RPBE gives MgO in Fm-3m (in shear on (111) along [11-2], other stresses relaxed) (remark: the same calculation in r2SCAN missed its lab check; in r2SCAN an instability sets in before the peak) an ideal shear strength (ISS) taken as the first peak in true stress of 22.5 GPa.
GGA-PBEsol gives ZrN in Fm-3m (in shear on (001) along [110], other stresses relaxed) (remark: the same calculation in r2SCAN missed its lab check) an ideal shear strength (ISS) taken as the first peak in true stress of 30.1 GPa.
r²SCAN gives cubic TiN in #225 ((110)[1-10] shear with a fixed superimposed hydrostatic pressure of 4 GPa, other stresses relaxed to their hydrostatic values, stress and strain in excess of the hydrostatic preload) (remark: not checked against measurements; in r2SCAN an instability sets in before the peak) an ideal shear strength (ISS) taken as the first peak in true stress of 33.4 GPa and an engineering shear strain at peak shear stress of 21 %.
RPBE gives an ordered alloy with In on 1 of 8 Al sites in AlN in P63mc (wurtzite structure, neutral Al7InN8 cell of symmetry P3m1, in shear on (10-10) along [-12-10], other stresses relaxed) (remark: not checked against measurements; earlier instabilities weren't tested) an ideal shear strength (ISS) taken as the first peak in true stress of 16.4 GPa, an engineering shear strain at peak shear stress of 22.8 % and a change in ideal shear strength relative to the pure host of -8.9 %.
HSE06 on r2SCAN geometries gives an ordered alloy with C substituting for 1 of 8 Si atoms in Si in #227 (cell formula Si7C, SG P-43m, charge 0, shear plane (111), shear direction [11-2], other σij = 0) (remark: not checked against measurements; earlier instabilities weren't tested) an ideal shear strength (estimated at the r2SCAN peak strain) of 8.95 GPa.
r²SCAN predicts that hexagonal TaN in #187 (isostructural with WC, [1-100] shear on (0001), isotropic pressure held at 4 GPa, remaining stresses relaxed, stress and strain in excess of their hydrostatic values) (remark: not checked against measurements) has an ideal shear strength (ISS) taken as the first peak in true stress of 30.4 GPa and an engineering shear strain at peak shear stress of 16.1 %.
GGA-PBEsol predicts that cubic Au in #225 ((001)[110] shear loading, all other σij = 0) (remark: the same calculation in r2SCAN missed its lab check; in r2SCAN an instability sets in before the peak) has an ideal shear strength (ISS) taken as the first peak in true stress of 2.64 GPa.
RPBE predicts that cubic Mo in #229 ((112)[11-1] shear loading, all other σij = 0) (remark: the same calculation in r2SCAN missed its lab check; in r2SCAN an instability sets in before the peak) has an ideal shear strength (ISS) taken as the first peak in true stress of 20.4 GPa.